Calculated properties

evGW0@r²SCAN run on Ga₄Al₃P₆As (space group R3m) finished: calculated band gap = 1.85 eV
r²SCAN run on InAg₄ (space group R-3m) finished: formation energy = 0.03 eV/atom